First-principles data

## RbLiSnCl6 (P312)
HSE06 results
lattice constant a: 6.587 angstrom
c-axis lattice parameter: 7.354 angstrom
ρ_calc: 2.547 g cm⁻³
avg. NN distance rNN: 2.561 angstrom
shortest interatomic distance: 2.448 angstrom

## TaNb5Ru6 (Immm), (001) surface, 12.6 Å film
r2SCAN+SOC results
density of states N(E) averaged over approximately EF ± 0.2 eV: 0.829 states/eV per atom

## hexagonal Hf6VSb2 (P-62m, No. 189)
OFR2 results
heat of formation: -0.35 eV/atom

## Zr2TiSiO8 (Pm)
mBEEF results
reciprocal of the direction-averaged inverse hole effective mass: 1.624 m_0

## trigonal Sc2Ir3Ga(10-10) surface (P-3m1, No. 164), 7.6-Å-thick slab
PET-MAD-S 1.6 (machine-learned potential) results
E_surf: 2.32 J/m²

## orthorhombic Pb2SnSe3(100) surface (Cmmm, No. 65), 9.1-Å-thick slab
r2SCAN results
electron affinity χ: 3.64 eV

## tetragonal Li2MgGeTe4 (I-4, No. 82)
HSE06 results
calculated widest band gap in the vicinity of the Fermi level: 1.946 eV
calculated HOMO-LUMO energy gap ΔEHL: 1.946 eV

## PdNi4Cu4 (I4/mmm)
HSEsol results
magnetic moment per atom: 0.30 μB/atom

## monoclinic ordered In0.5Ga0.5AlO3(001) surface (C2/c, No. 15), 7.8-Å-thick slab
HSE06 results
avg. NN distance rNN: 1.829 angstrom
distance between the top and bottom atomic planes of the slab: 6.951 angstrom
shortest interatomic distance: 1.720 angstrom

## orthorhombic Zr3Ti2Pt (Cmmm, No. 65)
r2SCAN results
calculated band gap Eg: 0.00 eV

## tetragonal Pt2Ni(001) surface (I41/amd, No. 141), 11.4-Å-thick slab
PBEsol results
E_surf: 2.57 J/m²

## Hf2Ni4ZnAl (P-3m1)
PBEsol results
elastic tensor component C33: 265.4 GPa
elastic tensor component C44: 62.49 GPa
polycrystalline Poisson's ratio ν (Hill average): 0.331
longitudinal acoustic velocity (polycrystalline average): 5.002 km s⁻¹
aggregate shear-wave velocity VS: 2.514 km s⁻¹
elastic Debye temperature θD: 348.8 K

## WMoSTe3 (Cm), I substituting for Te (site 1 of 3), 1 in 12
r2SCAN results
calculated HOMO-LUMO energy gap ΔEHL: 0.168 eV

## cubic Lu4NiGa12 (Im-3m, No. 229), Zr dopant on a Lu site (Zr_{Lu}), 1 of 8 replaced
r2SCAN results
density of states N(E) averaged over approximately EF ± 0.4 eV: 0.261 states/eV per atom

## AlB2-type ScB2, Sr dopant on a Sc site (Sr_{Sc}), 1 of 8 replaced
MACE-MPA-0 (machine-learned potential) results
substitutional energy: 4.77 eV

## Sr2Zn3Al (P-6m2)
SG4 results
density of states N(E) averaged over approximately EF ± 0.4 eV: 0.652 states/eV per atom

## rhombohedral CuAlF6(11-20) surface (R-3, No. 148), 4.8-Å-thick slab
PBEsol results
E_surf: 0.57 J/m²

## Rb2PdI6 (I4/m), (101) surface, 6.3 Å film
PBEsol results
E_surf: 0.09 J/m²

## orthorhombic LiInTe2 (Pnnm, No. 58)
HSE06 results
calculated band gap Eg: 0.69 eV
experiment: LiInTe2 (chalcopyrite, I-42d): band gap 1.46 eV

## ZrTi4NbN6 (P3m1), neutral N vacancy (site 3 of 6), 48-atom cell, from the pure elements
PBEsol results
remark: doubtful: the cells may differ in a second way, such as a distortion that only some of them made, so their differences needn't come from the stated change
defect formation enthalpy ΔHf: 2.99 eV

## trigonal ordered In0.5Ga0.5Te (P-3m1, No. 164), two-dimensional structure, 1 monolayer
rVV10 results
remark: doubtful
electron affinity χ: 4.39 eV

## hexagonal ScInS2 (P63/mmc, No. 194)
PBEsol results
remark: without LO-TO splitting
highest-frequency Γ mode without LO–TO splitting: 360 cm-1

## monoclinic RbKTeBr4I2 (Cm, No. 8)
HSE06 results
mixing energy relative to K2TeBr4I2 and Rb2TeBr4I2 in the C2/m structure: 1.149 meV/atom

## WCo2Ni (I-4m2), (100) surface, 3.5 Å film
HSE12s results
remark: doubtful: it includes the strain energy of another functional's geometry
E_surf: 2.06 J/m²

## rhombohedral ordered Cd0.2Zn0.8Se0.2Te0.8(11-20) surface (R3m, No. 160), 6.4-Å-thick slab
r2SCAN results
electron affinity χ: 3.51 eV

## Ti2VSn, thin film exposing the (110) face, ~12 Å thick, indexed on the ordered crystal's axes, outermost Sn replaced by Pb
r2SCAN results
remark: doubtful: the cells may be in different spin or electronic states, so their differences needn't come from the stated change
work function φ: 4.19 eV

## BaZnBiSb (I4/mmm), (100) surface, 11.3 Å film
r2SCAN results
density of states N(E) averaged over approximately EF ± 0.2 eV: 0.404 states/eV per atom

## trigonal Ir2InO6 (P-31m, No. 162), neutral O-site vacancy (V_{O}), 27-atom simulation cell, with respect to the elemental phases
LDA results
remark: doubtful: it includes the strain energy of another functional's geometry
defect formation enthalpy ΔHf: 3.42 eV

## InAl2Ga3Te3Se3 (Cm)
PET-OMAD-S+D3(BJ) (machine-learned potential) results
incompressibility: 31 GPa

## hexagonal Sr3Ca3As4P2 (P-62m, No. 189), neutral Ca-on-Sr antisite defect (Ca_{Sr}), 36-site supercell
r2SCAN results
average outward movement of the atoms coordinating the defect site: -0.062 angstrom
largest host-atom relaxation distance: 0.064 angstrom

## hexagonal CaPt3Cu2 (P6/mmm, No. 191)
WC results
density of states N(E) averaged over approximately EF ± 0.4 eV: 0.573 states/eV per atom

## rhombohedral In3Ga4P4As3 (R3m, No. 160), neutral Ga-site vacancy (V_{Ga}) (next to 1 As and 3 P), 42-atom simulation cell, with respect to the elemental phases
PET-OMat-S+D3(BJ) (machine-learned potential) results
defect formation enthalpy ΔHf: 3.85 eV